{"compound": "hexagonal ZrAuGa", "space_group": "P6_3mc", "system": "(11-20) slab, 4.4 Å thick layer", "method": "DFT-HSE06", "workfunction [eV]": 4.47}
{"compound": "TiIrO4", "system": "thin film exposing the (110) face, approximately 9 Å in thickness, {100}-oriented in the parent tetragonal frame, selenium in place of the outermost oxygen", "method": "rev-vdW-DF2", "workfunction [eV]": 5.47}
{"compound": "orthorhombic SrSi6", "space_group": "Cmcm", "system": "Al-for-Si substitution (AlSi) (site 2 of 3), sublattice concentration 1/36", "method": "r2SCAN-L", "density of states N(E) averaged over approximately EF ± 0.4 eV [states/eV per atom]": 0.272}
{"compound": "BaGd2CoO5", "space_group": "Immm", "method": "DFT-r2SCAN", "density of states N(E) averaged over approximately EF ± 0.4 eV [states/eV per atom]": 0.071, "degree of spin polarisation around EF [%]": -61.06, "maximum local spin moment [Bohr magnetons]": 6.918}
{"compound": "rhombohedral Zn3Ga5", "space_group": "R-3m", "system": "neutral vacancy on the Ga sublattice (VGa) (next to 6 Ga), 32 atoms per supercell", "method": "DFT-PBEsol", "density of states N(E) averaged over approximately EF ± 0.4 eV [states/eV per atom]": 0.353}
{"compound": "Nb3Mo3AgAl", "space_group": "R3", "method": "DFT-PBEsol", "density of states N(E) averaged over approximately EF ± 0.4 eV [states/eV per atom]": 1.055}
{"compound": "monoclinic Pt7PdGe2Si6", "space_group": "Pm", "system": "neutral vacancy on the Ge sublattice (VGe) (next to 6 Pt and 2 Si), 32-atom cell, chemical potentials of the pure elements", "method": "DFT-PBEsol", "formation enthalpy [eV]": 0.90}
{"compound": "monoclinic Ta4V4GaGe3", "space_group": "P2/m", "method": "DFT-r2SCAN", "mean nearest-neighbour (NN) distance of gallium for a coordination number of 6 [Å]": 2.540, "mean nearest-neighbour (NN) distance of germanium for a coordination number of 6 [Å]": 2.525}
{"compound": "Nb3S4", "space_group": "P63/m", "method": "GFN1-xTB (tight binding)", "density of states N(E) averaged over approximately EF ± 0.4 eV [states/eV per atom]": 0.950}
{"compound": "Cu5Ge", "space_group": "R32", "system": "neutral N interstitial, 24-atom cell, Cu-rich", "method": "PET-OMAD-S (machine-learned potential)", "formation enthalpy [eV]": 1.92}
{"compound": "TaPt2Se6", "space_group": "P-3m1", "system": "V substituting for Ta, 1 in 4", "method": "r2SCAN+D3(BJ)", "cell parameter a [Å]": 3.660, "c [Å]": 17.02, "average nearest-neighbor distance at the 6-coordinate dopant site [Å]": 2.611, "relative change in volume per atom [%]": -0.510}
{"compound": "orthorhombic ScAgSe2", "space_group": "P2_12_12_1", "system": "(001) slab, 19.6 Å thick layer", "method": "DFT (LDA)", "EA [eV]": 5.10}